Relaxed structures from a DFT study of these cases:
- a 2-atom Zn cluster on hydroxylated monoclinic HfO2(-111), with 2.3 terminal OH and 2.3 bridging OH per nm²
- a single Zn adatom on hydroxylated monoclinic HfO2(-111), with 2.3 terminal OH and 2.3 bridging OH per nm²
- a 3-atom Zn cluster on hydroxylated monoclinic HfO2(-111), with 2.3 terminal OH and 2.3 bridging OH per nm²
- a 4-atom Zn cluster on hydroxylated monoclinic HfO2(-111), with 2.3 terminal OH and 2.3 bridging OH per nm²
- a 5-atom Zn cluster on hydroxylated monoclinic HfO2(-111), with 2.3 terminal OH and 2.3 bridging OH per nm²
- a 6-atom Zn cluster on hydroxylated monoclinic HfO2(-111), with 2.3 terminal OH and 2.3 bridging OH per nm²

They can include metastable forms and reference structures, such as a clean host or a free molecule. Learned potentials proposed many of the starting structures, and made any amorphous part.

A slab (H12Hf36O78Zn), relaxed in r2SCAN+rVV10 with the first 45 atoms held:
127
Lattice="11.8704 0 0 -4.9449 11.0328 0 0 0 29.8" pbc="T T F"
H 5.752 0.768 2.002
H 0.146 4.445 2.002
H 6.412 8.123 2.002
O 6.536 0.736 2.554
O 0.931 4.414 2.554
O 7.197 8.091 2.554
H 7.313 2.318 2.788
H 1.708 5.995 2.788
H -3.897 9.673 2.788
O 7.826 3.063 3.194
O 2.221 6.74 3.194
O -3.384 10.418 3.194
O 10.59 0.437 3.717
O 4.985 4.115 3.717
O -0.62 7.792 3.717
O 4.18 0.523 3.891
O -1.425 4.201 3.891
O 4.84 7.878 3.891
O 1.743 1.993 4.308
Hf 9.5 2.306 4.263
O 8.008 5.67 4.308
Hf 3.895 5.984 4.263
O 2.403 9.348 4.308
Hf -1.71 9.662 4.263
Hf 6.26 0.164 4.484
O 8.253 0.694 4.527
Hf 3.756 2.563 4.467
Hf 0.655 3.842 4.484
O 2.648 4.372 4.527
Hf -1.849 6.241 4.467
Hf 6.92 7.519 4.484
O -2.957 8.05 4.527
Hf 4.416 9.918 4.467
Hf 0.508 0.409 4.787
Hf 6.773 4.087 4.787
Hf 1.168 7.764 4.787
O 5.818 2.115 5.187
O 0.212 5.793 5.187
O 6.478 9.47 5.187
O -0.556 2.245 5.378
O 5.71 5.923 5.378
O 0.105 9.6 5.378
O 8.502 3.201 5.728
O 2.897 6.879 5.728
O -2.708 10.556 5.728
O 3.7 2.77 6.44
O -1.903 6.445 6.436
O 4.359 10.123 6.435
O 6.611 0.152 6.789
O 1.012 3.826 6.791
O 7.273 7.503 6.782
O 0.202 0.297 6.94
O 6.47 3.974 6.944
O 0.865 7.651 6.942
Hf 5.481 1.986 7.309
Hf -0.111 5.656 7.299
Hf 6.15 9.333 7.296
Hf -0.269 2.28 7.545
Hf 5.996 5.956 7.547
Hf 0.39 9.635 7.546
O 4.22 0.411 7.622
O -1.382 4.091 7.615
O 4.882 7.769 7.616
O 9.622 1.683 7.674
Hf 8.514 3.495 7.749
O 4.022 5.359 7.684
O -1.584 9.037 7.675
Hf 2.907 7.168 7.753
Hf -2.701 10.846 7.753
Hf 8.359 0.114 7.986
Hf 2.763 3.787 8.006
Hf -2.85 7.471 7.985
O 8.039 5.477 8.348
O 1.766 1.795 8.355
O 2.43 9.154 8.351
O 7.234 1.949 8.516
O 1.632 5.625 8.514
O -3.98 9.3 8.502
O -1.057 6.685 8.849
O 5.203 10.362 8.847
O 4.54 2.988 8.871
O -0.29 2.533 9.578
O 5.994 6.229 9.575
O 0.384 9.894 9.582
O 8.811 3.529 9.914
O 3.193 7.216 9.92
O -2.417 10.864 9.913
O 2.414 3.65 10.107
O -3.179 7.335 10.089
O 3.077 11.011 10.095
Hf 1.456 1.675 10.507
Hf 7.733 5.366 10.503
Hf 2.128 9.036 10.508
O -0.016 5.07 10.745
O 6.25 8.748 10.738
O 5.6 1.391 10.789
Hf 7.588 1.94 10.775
Hf 1.979 5.608 10.81
Hf -1.117 6.889 10.815
Hf -3.629 9.281 10.808
Hf 5.148 10.565 10.812
Hf 4.472 3.213 10.872
O 0.229 0.09 11.008
Hf -1.262 3.471 11.042
O 6.508 3.776 10.96
Hf 5 7.148 11.037
O 0.895 7.451 11.009
Hf -0.614 10.821 11.038
O 9.644 1.568 11.408
O 4.052 5.262 11.38
O -1.55 8.925 11.411
O 3.235 1.625 11.556
O -2.349 5.34 11.579
O 3.918 9.021 11.581
O 0.405 2.706 12.101
O 6.676 6.382 12.098
O 1.07 10.058 12.113
H 0.928 3.447 12.506
H 7.19 7.123 12.511
H 1.582 10.78 12.534
O 1.713 5 12.73
O 7.955 8.694 12.734
O 7.322 1.469 12.783
H 8.149 1.42 13.275
H 2.503 4.927 13.273
H -3.136 8.669 13.295
Zn 5.548 2.792 13.702

A slab (H12Hf36O78Zn), relaxed in r2SCAN+rVV10 with the first 45 atoms held:
127
Lattice="11.8704 0 0 -4.9449 11.0328 0 0 0 29.8" pbc="T T F"
H 5.752 0.768 2.002
H 0.146 4.445 2.002
H 6.412 8.123 2.002
O 6.536 0.736 2.554
O 0.931 4.414 2.554
O 7.197 8.091 2.554
H 7.313 2.318 2.788
H 1.708 5.995 2.788
H -3.897 9.673 2.788
O 7.826 3.063 3.194
O 2.221 6.74 3.194
O -3.384 10.418 3.194
O 10.59 0.437 3.717
O 4.985 4.115 3.717
O -0.62 7.792 3.717
O 4.18 0.523 3.891
O -1.425 4.201 3.891
O 4.84 7.878 3.891
O 1.743 1.993 4.308
Hf 9.5 2.306 4.263
O 8.008 5.67 4.308
Hf 3.895 5.984 4.263
O 2.403 9.348 4.308
Hf -1.71 9.662 4.263
Hf 6.26 0.164 4.484
O 8.253 0.694 4.527
Hf 3.756 2.563 4.467
Hf 0.655 3.842 4.484
O 2.648 4.372 4.527
Hf -1.849 6.241 4.467
Hf 6.92 7.519 4.484
O -2.957 8.05 4.527
Hf 4.416 9.918 4.467
Hf 0.508 0.409 4.787
Hf 6.773 4.087 4.787
Hf 1.168 7.764 4.787
O 5.818 2.115 5.187
O 0.212 5.793 5.187
O 6.478 9.47 5.187
O -0.556 2.245 5.378
O 5.71 5.923 5.378
O 0.105 9.6 5.378
O 8.502 3.201 5.728
O 2.897 6.879 5.728
O -2.708 10.556 5.728
O 3.701 2.774 6.438
O -1.902 6.449 6.433
O 4.359 10.127 6.433
O 6.613 0.152 6.792
O 1.015 3.825 6.794
O 7.275 7.502 6.783
O 0.204 0.3 6.938
O 6.472 3.977 6.942
O 0.867 7.654 6.941
Hf 5.482 1.984 7.309
Hf -0.108 5.654 7.297
Hf 6.152 9.331 7.294
Hf -0.266 2.279 7.544
Hf 5.999 5.955 7.546
Hf 0.393 9.634 7.546
O 4.222 0.412 7.613
O -1.38 4.093 7.605
O 4.883 7.769 7.606
O 9.624 1.682 7.677
Hf 8.515 3.5 7.747
O 4.025 5.358 7.689
O -1.582 9.036 7.679
Hf 2.908 7.172 7.752
Hf -2.7 10.849 7.752
Hf 8.361 0.118 7.982
Hf 2.767 3.79 8.006
Hf -2.848 7.475 7.982
O 1.766 1.792 8.358
O 8.04 5.475 8.35
O 2.431 9.152 8.354
O 7.239 1.953 8.512
O 1.635 5.628 8.51
O -3.978 9.304 8.497
O -1.053 6.681 8.849
O 5.206 10.357 8.848
O 4.544 2.983 8.876
O -0.286 2.545 9.574
O 5.999 6.243 9.57
O 0.388 9.904 9.578
O 8.82 3.53 9.912
O 3.199 7.217 9.921
O -2.412 10.861 9.912
O 2.419 3.657 10.103
O -3.173 7.344 10.082
O 3.082 11.019 10.089
Hf 1.462 1.676 10.506
Hf 7.741 5.371 10.502
Hf 2.135 9.037 10.507
O 6.256 8.755 10.748
O 5.611 1.396 10.8
Hf 7.6 1.945 10.766
O -0.008 5.077 10.753
Hf 1.989 5.609 10.81
Hf -1.109 6.894 10.812
Hf -3.62 9.282 10.807
Hf 5.155 10.568 10.81
Hf 4.477 3.219 10.879
O 6.518 3.783 10.945
O 0.237 0.096 11.003
Hf -1.252 3.476 11.04
Hf 5.009 7.151 11.035
O 0.904 7.457 11.004
Hf -0.607 10.825 11.035
O 9.648 1.571 11.409
O 4.061 5.267 11.379
O -1.541 8.928 11.41
O 3.239 1.626 11.546
O -2.342 5.346 11.572
O 3.922 9.028 11.576
O 0.415 2.711 12.098
O 6.687 6.387 12.094
O 1.078 10.06 12.112
H 0.939 3.457 12.498
H 7.202 7.133 12.504
H 1.591 10.782 12.531
O 1.727 4.99 12.727
O 7.969 8.688 12.731
O 7.331 1.5 12.791
H 8.159 1.453 13.282
H 2.52 4.906 13.266
H -3.117 8.655 13.285
Zn 5.595 2.743 13.636

A slab (H12Hf36O78Zn), relaxed in PBEsol with the first 45 atoms held:
127
Lattice="11.8704 0 0 -4.9449 11.0328 0 0 0 29.8" pbc="T T F"
H 5.752 0.768 2.002
H 0.146 4.445 2.002
H 6.412 8.123 2.002
O 6.536 0.736 2.554
O 0.931 4.414 2.554
O 7.197 8.091 2.554
H 7.313 2.318 2.788
H 1.708 5.995 2.788
H -3.897 9.673 2.788
O 7.826 3.063 3.194
O 2.221 6.74 3.194
O -3.384 10.418 3.194
O 10.59 0.437 3.717
O 4.985 4.115 3.717
O -0.62 7.792 3.717
O 4.18 0.523 3.891
O -1.425 4.201 3.891
O 4.84 7.878 3.891
O 1.743 1.993 4.308
Hf 9.5 2.306 4.263
O 8.008 5.67 4.308
Hf 3.895 5.984 4.263
O 2.403 9.348 4.308
Hf -1.71 9.662 4.263
Hf 6.26 0.164 4.484
O 8.253 0.694 4.527
Hf 3.756 2.563 4.467
Hf 0.655 3.842 4.484
O 2.648 4.372 4.527
Hf -1.849 6.241 4.467
Hf 6.92 7.519 4.484
O -2.957 8.05 4.527
Hf 4.416 9.918 4.467
Hf 0.508 0.409 4.787
Hf 6.773 4.087 4.787
Hf 1.168 7.764 4.787
O 5.818 2.115 5.187
O 0.212 5.793 5.187
O 6.478 9.47 5.187
O -0.556 2.245 5.378
O 5.71 5.923 5.378
O 0.105 9.6 5.378
O 8.502 3.201 5.728
O 2.897 6.879 5.728
O -2.708 10.556 5.728
O 3.701 2.776 6.437
O -1.901 6.452 6.433
O 4.361 10.131 6.433
O 6.612 0.155 6.792
O 1.014 3.829 6.793
O 7.274 7.507 6.783
O 0.207 0.301 6.936
O 6.475 3.978 6.939
O 0.871 7.655 6.938
Hf 5.48 1.982 7.303
Hf -0.11 5.651 7.29
Hf 6.149 9.329 7.287
Hf -0.263 2.284 7.543
Hf 6.002 5.96 7.544
Hf 0.396 9.638 7.545
O 4.218 0.412 7.605
O -1.384 4.093 7.597
O 4.879 7.77 7.598
O 9.626 1.686 7.685
Hf 8.511 3.501 7.749
O 4.025 5.363 7.693
O -1.582 9.04 7.684
Hf 2.903 7.173 7.754
Hf -2.705 10.851 7.753
Hf 8.363 0.123 7.985
Hf 2.77 3.795 8.007
Hf -2.846 7.48 7.984
O 1.759 1.795 8.36
O 8.032 5.479 8.352
O 2.425 9.154 8.356
O 7.238 1.953 8.513
O 1.634 5.627 8.513
O -3.979 9.303 8.501
O -1.053 6.679 8.843
O 5.206 10.355 8.842
O 4.544 2.983 8.867
O -0.289 2.558 9.571
O 5.995 6.253 9.568
O 0.384 9.911 9.576
O 8.814 3.534 9.914
O 3.194 7.218 9.922
O -2.417 10.867 9.914
O 2.424 3.662 10.097
O -3.17 7.348 10.076
O 3.085 11.022 10.084
Hf 1.454 1.683 10.511
Hf 7.734 5.376 10.505
Hf 2.13 9.041 10.509
O 5.605 1.404 10.789
Hf 7.599 1.949 10.761
O -0.008 5.087 10.762
Hf 1.99 5.615 10.8
Hf -1.113 6.895 10.804
O 6.256 8.766 10.755
Hf -3.619 9.288 10.796
Hf 5.149 10.569 10.804
Hf 4.472 3.219 10.872
O 0.234 0.099 11.011
Hf -1.251 3.478 11.045
O 6.515 3.786 10.955
Hf 5.012 7.154 11.041
O 0.903 7.458 11.015
Hf -0.605 10.829 11.037
O 9.642 1.577 11.413
O 4.055 5.272 11.392
O -1.548 8.933 11.416
O 3.239 1.633 11.543
O -2.342 5.353 11.563
O 3.923 9.031 11.567
O 0.421 2.732 12.087
O 6.694 6.41 12.084
O 1.084 10.081 12.102
H 0.962 3.521 12.466
H 7.226 7.197 12.47
H 1.604 10.843 12.494
O 1.723 4.914 12.704
O 7.967 8.618 12.708
O 7.311 1.415 12.766
H 8.155 1.362 13.25
H 2.54 4.805 13.22
H -3.091 8.555 13.237
Zn 5.549 2.742 13.618

A slab (H12Hf36O78Zn), relaxed in rev-vdW-DF2 with the first 45 atoms held:
127
Lattice="11.8704 0 0 -4.9449 11.0328 0 0 0 29.8" pbc="T T F"
H 5.752 0.768 2.002
H 0.146 4.445 2.002
H 6.412 8.123 2.002
O 6.536 0.736 2.554
O 0.931 4.414 2.554
O 7.197 8.091 2.554
H 7.313 2.318 2.788
H 1.708 5.995 2.788
H -3.897 9.673 2.788
O 7.826 3.063 3.194
O 2.221 6.74 3.194
O -3.384 10.418 3.194
O 10.59 0.437 3.717
O 4.985 4.115 3.717
O -0.62 7.792 3.717
O 4.18 0.523 3.891
O -1.425 4.201 3.891
O 4.84 7.878 3.891
O 1.743 1.993 4.308
Hf 9.5 2.306 4.263
O 8.008 5.67 4.308
Hf 3.895 5.984 4.263
O 2.403 9.348 4.308
Hf -1.71 9.662 4.263
Hf 6.26 0.164 4.484
O 8.253 0.694 4.527
Hf 3.756 2.563 4.467
Hf 0.655 3.842 4.484
O 2.648 4.372 4.527
Hf -1.849 6.241 4.467
Hf 6.92 7.519 4.484
O -2.957 8.05 4.527
Hf 4.416 9.918 4.467
Hf 0.508 0.409 4.787
Hf 6.773 4.087 4.787
Hf 1.168 7.764 4.787
O 5.818 2.115 5.187
O 0.212 5.793 5.187
O 6.478 9.47 5.187
O -0.556 2.245 5.378
O 5.71 5.923 5.378
O 0.105 9.6 5.378
O 8.502 3.201 5.728
O 2.897 6.879 5.728
O -2.708 10.556 5.728
O -1.908 6.448 6.449
O 4.355 10.126 6.448
O 3.696 2.772 6.452
O 6.616 0.15 6.807
O 1.015 3.825 6.807
O 7.278 7.502 6.8
O 0.204 0.297 6.955
O 6.472 3.973 6.958
O 0.867 7.651 6.957
Hf 5.483 1.982 7.322
Hf -0.111 5.654 7.313
Hf 6.15 9.331 7.31
O 4.219 0.41 7.636
Hf -0.265 2.278 7.571
O -1.385 4.09 7.633
Hf 6 5.955 7.572
O 4.88 7.767 7.633
Hf 0.395 9.633 7.573
O 9.623 1.677 7.696
O 4.023 5.353 7.705
O -1.584 9.031 7.694
Hf 8.507 3.49 7.77
Hf 2.901 7.165 7.772
Hf -2.707 10.842 7.772
Hf 8.358 0.112 8.019
Hf 2.762 3.785 8.034
Hf -2.85 7.469 8.018
O 1.764 1.788 8.392
O 8.035 5.471 8.387
O 2.428 9.147 8.389
O 7.231 1.945 8.549
O 1.628 5.621 8.547
O -3.982 9.298 8.536
O 4.549 2.987 8.903
O -1.05 6.677 8.886
O 5.21 10.352 8.885
O -0.292 2.534 9.616
O 5.985 6.224 9.614
O 0.376 9.888 9.62
O 8.813 3.521 9.957
O 3.198 7.205 9.961
O -2.41 10.859 9.955
O 2.421 3.648 10.147
O -3.177 7.334 10.132
O 3.08 11.008 10.137
Hf 1.461 1.669 10.559
Hf 7.736 5.358 10.555
Hf 2.131 9.029 10.56
O 5.601 1.385 10.832
Hf 7.595 1.931 10.845
O -0.01 5.064 10.799
O 6.256 8.741 10.794
Hf 4.478 3.203 10.906
Hf 1.986 5.601 10.87
Hf -1.114 6.88 10.864
Hf -3.62 9.275 10.87
Hf 5.15 10.556 10.861
O 6.509 3.774 11.03
O 0.236 0.088 11.068
Hf -1.258 3.459 11.104
Hf 5.005 7.137 11.1
O 0.9 7.447 11.069
Hf -0.608 10.811 11.1
O 9.653 1.558 11.476
O 4.056 5.251 11.454
O -1.548 8.915 11.483
O 3.241 1.624 11.628
O -2.347 5.332 11.643
O 3.92 9.013 11.646
O 0.417 2.701 12.166
O 6.685 6.378 12.165
O 1.08 10.057 12.175
H 0.943 3.46 12.573
H 7.205 7.137 12.577
H 1.597 10.802 12.593
O 7.317 1.423 12.841
O 1.708 4.983 12.802
O 7.955 8.675 12.806
H 8.142 1.364 13.351
H 2.504 4.909 13.354
H -3.125 8.64 13.368
Zn 5.427 2.907 13.89

A slab (H12Hf36O78Zn2), relaxed in r2SCAN+rVV10 with the first 45 atoms held:
128
Lattice="11.8704 0 0 -4.9449 11.0328 0 0 0 29.8" pbc="T T F"
H 5.752 0.768 2.002
H 0.146 4.445 2.002
H 6.412 8.123 2.002
O 6.536 0.736 2.554
O 0.931 4.414 2.554
O 7.197 8.091 2.554
H 7.313 2.318 2.788
H 1.708 5.995 2.788
H -3.897 9.673 2.788
O 7.826 3.063 3.194
O 2.221 6.74 3.194
O -3.384 10.418 3.194
O 10.59 0.437 3.717
O 4.985 4.115 3.717
O -0.62 7.792 3.717
O 4.18 0.523 3.891
O -1.425 4.201 3.891
O 4.84 7.878 3.891
O 1.743 1.993 4.308
Hf 9.5 2.306 4.263
O 8.008 5.67 4.308
Hf 3.895 5.984 4.263
O 2.403 9.348 4.308
Hf -1.71 9.662 4.263
Hf 6.26 0.164 4.484
O 8.253 0.694 4.527
Hf 3.756 2.563 4.467
Hf 0.655 3.842 4.484
O 2.648 4.372 4.527
Hf -1.849 6.241 4.467
Hf 6.92 7.519 4.484
O -2.957 8.05 4.527
Hf 4.416 9.918 4.467
Hf 0.508 0.409 4.787
Hf 6.773 4.087 4.787
Hf 1.168 7.764 4.787
O 5.818 2.115 5.187
O 0.212 5.793 5.187
O 6.478 9.47 5.187
O -0.556 2.245 5.378
O 5.71 5.923 5.378
O 0.105 9.6 5.378
O 8.502 3.201 5.728
O 2.897 6.879 5.728
O -2.708 10.556 5.728
O 3.7 2.768 6.437
O -1.904 6.449 6.433
O 4.361 10.127 6.433
O 6.612 0.154 6.794
O 1.011 3.824 6.792
O 7.275 7.504 6.784
O 0.203 0.299 6.937
O 6.471 3.974 6.943
O 0.866 7.656 6.942
Hf 5.482 1.983 7.308
Hf -0.11 5.655 7.295
Hf 6.153 9.332 7.294
Hf -0.27 2.278 7.541
Hf 5.999 5.955 7.546
O 4.222 0.411 7.617
O -1.383 4.092 7.605
O 4.885 7.769 7.607
Hf 0.392 9.637 7.56
O 9.619 1.682 7.676
Hf 8.513 3.498 7.747
O 4.025 5.356 7.685
Hf 2.908 7.172 7.749
O -1.582 9.037 7.686
Hf -2.698 10.848 7.754
Hf 8.36 0.115 7.984
Hf 2.765 3.792 7.998
Hf -2.849 7.475 7.983
O 8.038 5.474 8.348
O 2.436 9.153 8.345
O 1.761 1.791 8.355
O 7.232 1.951 8.525
O 1.634 5.632 8.502
O -3.974 9.308 8.499
O -1.06 6.676 8.844
O 5.205 10.357 8.847
O 4.544 2.976 8.874
O -0.297 2.539 9.573
O 5.994 6.234 9.571
O 0.397 9.909 9.595
O 8.813 3.526 9.912
O 3.205 7.21 9.913
O -2.406 10.874 9.934
O 2.413 3.669 10.084
O -3.184 7.336 10.08
O 3.084 11.019 10.093
Hf 1.449 1.682 10.495
Hf 7.739 5.371 10.5
Hf 2.138 9.028 10.495
O -0.011 5.066 10.744
O 6.26 8.753 10.739
Hf 7.597 1.942 10.766
Hf 1.984 5.608 10.801
Hf -1.113 6.886 10.807
Hf -3.616 9.281 10.81
Hf 5.156 10.564 10.809
O 5.607 1.395 10.869
Hf 4.475 3.241 10.869
O 6.515 3.784 10.948
O 0.234 0.098 10.999
Hf -1.259 3.475 11.042
Hf 5.01 7.154 11.036
O 0.904 7.443 10.985
Hf -0.618 10.811 11.087
O 9.637 1.569 11.418
O 4.055 5.27 11.389
O -1.538 8.898 11.379
O 3.223 1.684 11.535
O -2.345 5.337 11.573
O 3.93 9.02 11.571
O 0.408 2.711 12.099
O 6.688 6.389 12.095
O 1.126 10.008 12.096
H 0.933 3.463 12.49
H 7.204 7.128 12.51
H 1.618 10.683 12.591
O 1.717 4.982 12.72
O -3.898 8.705 12.733
O 7.354 1.602 12.838
H 8.19 1.583 13.317
H 2.509 4.917 13.261
H -3.121 8.725 13.3
Zn 5.643 2.605 13.609
Zn 3.794 0.724 13.858

A slab (H12Hf36O78Zn2), relaxed in r2SCAN+rVV10 with the first 45 atoms held:
128
Lattice="11.8704 0 0 -4.9449 11.0328 0 0 0 29.8" pbc="T T F"
H 5.752 0.768 2.002
H 0.146 4.445 2.002
H 6.412 8.123 2.002
O 6.536 0.736 2.554
O 0.931 4.414 2.554
O 7.197 8.091 2.554
H 7.313 2.318 2.788
H 1.708 5.995 2.788
H -3.897 9.673 2.788
O 7.826 3.063 3.194
O 2.221 6.74 3.194
O -3.384 10.418 3.194
O 10.59 0.437 3.717
O 4.985 4.115 3.717
O -0.62 7.792 3.717
O 4.18 0.523 3.891
O -1.425 4.201 3.891
O 4.84 7.878 3.891
O 1.743 1.993 4.308
Hf 9.5 2.306 4.263
O 8.008 5.67 4.308
Hf 3.895 5.984 4.263
O 2.403 9.348 4.308
Hf -1.71 9.662 4.263
Hf 6.26 0.164 4.484
O 8.253 0.694 4.527
Hf 3.756 2.563 4.467
Hf 0.655 3.842 4.484
O 2.648 4.372 4.527
Hf -1.849 6.241 4.467
Hf 6.92 7.519 4.484
O -2.957 8.05 4.527
Hf 4.416 9.918 4.467
Hf 0.508 0.409 4.787
Hf 6.773 4.087 4.787
Hf 1.168 7.764 4.787
O 5.818 2.115 5.187
O 0.212 5.793 5.187
O 6.478 9.47 5.187
O -0.556 2.245 5.378
O 5.71 5.923 5.378
O 0.105 9.6 5.378
O 8.502 3.201 5.728
O 2.897 6.879 5.728
O -2.708 10.556 5.728
O 3.702 2.771 6.433
O -1.905 6.448 6.434
O 4.361 10.124 6.437
O 6.616 0.147 6.792
O 1.009 3.826 6.784
O 7.272 7.509 6.794
O 0.206 0.296 6.942
O 6.471 3.979 6.941
O 0.864 7.654 6.938
Hf 5.495 1.978 7.295
Hf -0.113 5.654 7.295
Hf 6.142 9.338 7.307
Hf -0.267 2.277 7.546
Hf 0.39 9.633 7.542
O 4.223 0.414 7.606
O -1.38 4.091 7.609
Hf 5.996 5.958 7.559
O 4.882 7.767 7.617
O 9.63 1.679 7.684
Hf 8.513 3.495 7.749
O 4.023 5.359 7.684
O -1.591 9.037 7.676
Hf -2.697 10.853 7.747
Hf 2.907 7.17 7.755
Hf 8.37 0.115 7.998
Hf 2.756 3.797 7.983
Hf -2.85 7.471 7.983
O 1.772 1.795 8.349
O 8.039 5.475 8.348
O 2.421 9.147 8.355
O 7.239 1.954 8.503
O 1.631 5.629 8.499
O -3.977 9.306 8.523
O 4.547 2.999 8.845
O -1.06 6.681 8.847
O 5.206 10.336 8.872
O -0.272 2.552 9.572
O 5.998 6.229 9.594
O 0.363 9.892 9.573
O 8.808 3.531 9.915
O 3.197 7.195 9.931
O -2.397 10.881 9.912
O 2.422 3.657 10.08
O -3.181 7.341 10.092
O 3.075 11.022 10.086
Hf 1.474 1.692 10.502
Hf 7.742 5.351 10.498
Hf 2.111 9.036 10.496
O 5.595 1.389 10.746
O -0.007 5.075 10.738
Hf 7.59 1.93 10.803
Hf 4.493 3.208 10.807
Hf 1.989 5.603 10.81
Hf -1.109 6.886 10.809
Hf -3.614 9.296 10.766
O 6.266 8.751 10.856
Hf 5.138 10.593 10.867
O 0.252 0.104 10.956
Hf -1.255 3.475 11.035
O 6.509 3.768 10.991
O 0.895 7.452 11.001
Hf -0.599 10.829 11.042
Hf 4.988 7.134 11.083
O 9.661 1.591 11.39
O 4.065 5.222 11.378
O -1.573 8.925 11.419
O 3.886 9.033 11.534
O 3.261 1.659 11.573
O -2.336 5.343 11.571
O 0.422 2.713 12.095
O 6.727 6.343 12.097
O 1.07 10.065 12.099
H 0.939 3.452 12.509
H 1.594 10.817 12.491
H 7.223 7.038 12.565
O 7.325 1.304 12.723
O 1.706 5.024 12.733
O -3.865 8.909 12.826
H 8.122 1.235 13.257
H 2.48 5.047 13.303
H -3.029 8.886 13.305
Zn 6.285 9.941 13.629
Zn 4.426 8.029 13.903

A slab (H12Hf36O78Zn2), relaxed in r2SCAN+rVV10 with the first 45 atoms held:
128
Lattice="11.8704 0 0 -4.9449 11.0328 0 0 0 29.8" pbc="T T F"
H 5.752 0.768 2.002
H 0.146 4.445 2.002
H 6.412 8.123 2.002
O 6.536 0.736 2.554
O 0.931 4.414 2.554
O 7.197 8.091 2.554
H 7.313 2.318 2.788
H 1.708 5.995 2.788
H -3.897 9.673 2.788
O 7.826 3.063 3.194
O 2.221 6.74 3.194
O -3.384 10.418 3.194
O 10.59 0.437 3.717
O 4.985 4.115 3.717
O -0.62 7.792 3.717
O 4.18 0.523 3.891
O -1.425 4.201 3.891
O 4.84 7.878 3.891
O 1.743 1.993 4.308
Hf 9.5 2.306 4.263
O 8.008 5.67 4.308
Hf 3.895 5.984 4.263
O 2.403 9.348 4.308
Hf -1.71 9.662 4.263
Hf 6.26 0.164 4.484
O 8.253 0.694 4.527
Hf 3.756 2.563 4.467
Hf 0.655 3.842 4.484
O 2.648 4.372 4.527
Hf -1.849 6.241 4.467
Hf 6.92 7.519 4.484
O -2.957 8.05 4.527
Hf 4.416 9.918 4.467
Hf 0.508 0.409 4.787
Hf 6.773 4.087 4.787
Hf 1.168 7.764 4.787
O 5.818 2.115 5.187
O 0.212 5.793 5.187
O 6.478 9.47 5.187
O -0.556 2.245 5.378
O 5.71 5.923 5.378
O 0.105 9.6 5.378
O 8.502 3.201 5.728
O 2.897 6.879 5.728
O -2.708 10.556 5.728
O 3.699 2.773 6.439
O -1.902 6.447 6.434
O 4.359 10.125 6.433
O 6.611 0.152 6.793
O 1.015 3.825 6.795
O 7.273 7.503 6.782
O 0.204 0.3 6.939
O 6.472 3.977 6.942
O 0.867 7.653 6.941
Hf 5.478 1.988 7.315
Hf -0.107 5.654 7.298
Hf 6.151 9.331 7.294
Hf -0.266 2.28 7.546
Hf 5.997 5.955 7.545
Hf 0.392 9.635 7.546
O 4.221 0.411 7.616
O -1.38 4.093 7.606
O 4.882 7.77 7.608
O 9.624 1.681 7.676
Hf 8.517 3.499 7.745
O 4.024 5.359 7.688
O -1.584 9.037 7.675
Hf 2.906 7.171 7.751
Hf -2.702 10.85 7.752
Hf 8.361 0.115 7.98
Hf 2.771 3.788 8.013
Hf -2.847 7.476 7.979
O 8.039 5.476 8.346
O 1.763 1.792 8.361
O 2.43 9.151 8.352
O 7.24 1.953 8.513
O 1.635 5.627 8.514
O -3.979 9.303 8.498
O -1.054 6.683 8.848
O 5.205 10.357 8.848
O 4.543 2.984 8.879
O -0.293 2.544 9.579
O 5.999 6.245 9.571
O 0.384 9.898 9.579
O 8.82 3.532 9.909
O 3.196 7.218 9.92
O -2.416 10.86 9.911
O 2.416 3.655 10.111
O -3.177 7.343 10.079
O 3.079 11.015 10.087
Hf 1.457 1.675 10.508
Hf 7.742 5.371 10.49
Hf 2.13 9.037 10.505
O 6.253 8.752 10.749
O 5.606 1.392 10.783
Hf 7.596 1.943 10.753
O -0.014 5.076 10.758
Hf 1.984 5.608 10.812
Hf -1.11 6.898 10.81
Hf -3.622 9.282 10.803
Hf 5.15 10.566 10.811
Hf 4.467 3.217 10.904
O 6.519 3.786 10.943
O 0.233 0.093 11.006
Hf -1.257 3.475 11.049
Hf 5 7.152 11.032
O 0.902 7.454 11.006
Hf -0.61 10.829 11.036
O 9.637 1.569 11.407
O 4.058 5.274 11.381
O -1.547 8.928 11.411
O 3.231 1.618 11.548
O -2.347 5.352 11.567
O 3.919 9.027 11.576
O 0.409 2.708 12.101
O 6.687 6.39 12.108
O 1.072 10.057 12.11
H 0.933 3.453 12.505
H 7.201 7.157 12.485
H 1.582 10.773 12.54
O 1.726 4.984 12.728
O 7.965 8.673 12.727
O 7.314 1.5 12.783
H 8.141 1.482 13.277
H 2.519 4.897 13.266
H -3.121 8.633 13.279
Zn 5.731 2.904 13.546
Zn 7.614 4.665 14.208
